With r²SCAN shifted to the HSE06 gap, we obtain for Prussian blue analogue C6CrCsMnN6 a static refractive index n(0) of 1.60, an ε_∞ of 2.57, a n at 589 nm of 1.63, an Abbe number of 31, a direct absorption onset at α = 1 μm⁻¹ of 4.81 eV and a calculated absorption threshold measured from the band-gap energy of 1.66 eV. Calculations on ordered AgAlTe0.5Se1.5 in C2 with r²SCAN+rVV10 shifted to the HSE06 gap yield a static refractive index n(0) of 2.52, an ε_∞ of 6.35, a n at 589 nm of 2.73, a long-wavelength refractive-index anisotropy of 0.067, a birefringence Δn at 589 nm of 0.064 and a direct absorption onset at α = 1 μm⁻¹ of 2.37 eV. Calculations on spinel Li2MgMn3O8 with r²SCAN+U shifted to the HSE06 gap yield a static refractive index n(0) of 2.19, an ε_∞ of 4.80, a n at 589 nm of 2.28, an Abbe number of 18, a direct absorption onset at α = 1 μm⁻¹ of 4.13 eV and a calculated absorption threshold measured from the band-gap energy of 0.32 eV. With r²SCAN shifted to the HSE06 gap, we obtain for Be2CaH8Mg in P-3 a static refractive index n(0) of 1.82, an ε_∞ of 3.31, a n at 589 nm of 1.86, a long-wavelength refractive-index anisotropy of 0.003, a birefringence Δn at 589 nm of 0.002 and an Abbe number of 28. Calculations on BaBe2F8Mg in C2/m with r²SCAN shifted to the HSE06 gap yield a static refractive index n(0) of 1.38, an ε_∞ of 1.92, a n at 589 nm of 1.39, a long-wavelength refractive-index anisotropy of 0.013, a birefringence Δn at 589 nm of 0.013 and an Abbe number of 120. Calculations on C18H13Cl2NO3 in P-1 with r²SCAN+rVV10 shifted to the HSE06 gap yield a static refractive index n(0) of 1.84, an ε_∞ of 3.37, a n at 589 nm of 1.91, a long-wavelength refractive-index anisotropy of 0.404, a birefringence Δn at 589 nm of 0.496 and an Abbe number of 14. With r²SCAN+U+rVV10 shifted to the HSE06 gap, we obtain for FeF3·9H2O in R3 a static refractive index n(0) of 1.44, an ε_∞ of 2.07, a n at 589 nm of 1.45, a long-wavelength refractive-index anisotropy of 0.006, a birefringence Δn at 589 nm of 0.006 and an Abbe number of 46. With r²SCAN+U shifted to the HSE06 gap, we obtain for AsNiO6Ti in P-31c a static refractive index n(0) of 3.60, an ε_∞ of 12.9, a long-wavelength refractive-index anisotropy of 2.434, a birefringence Δn at 589 nm of 1.730, a direct absorption onset at α = 1 μm⁻¹ of 0.80 eV and a calculated absorption threshold measured from the band-gap energy of 0.05 eV. With r²SCAN shifted to the HSE06 gap, we obtain for C3Lu2N6 in R-3c a static refractive index n(0) of 1.93, an ε_∞ of 3.71, a n at 589 nm of 1.98, a long-wavelength refractive-index anisotropy of 0.579, a birefringence Δn at 589 nm of 0.637 and an Abbe number of 27. With r²SCAN shifted to the HSE06 gap, we obtain for K2O4PbSn in Pmn21 a static refractive index n(0) of 1.88, an ε_∞ of 3.52, a n at 589 nm of 1.95, a long-wavelength refractive-index anisotropy of 0.117, a birefringence Δn at 589 nm of 0.162 and an Abbe number of 15. Calculations on Br9Cs5Nb2S4 in Immm with r²SCAN+rVV10 shifted to the HSE06 gap yield a static refractive index n(0) of 1.99, an ε_∞ of 3.95, a n at 589 nm of 2.07, a long-wavelength refractive-index anisotropy of 0.088, a birefringence Δn at 589 nm of 0.127 and an Abbe number of 15. Calculations on In2(HPO3)3 in P63/m with r²SCAN shifted to the HSE06 gap yield a static refractive index n(0) of 1.59, an ε_∞ of 2.53, a n at 589 nm of 1.61, a long-wavelength refractive-index anisotropy of 0.022, a birefringence Δn at 589 nm of 0.022 and an Abbe number of 61.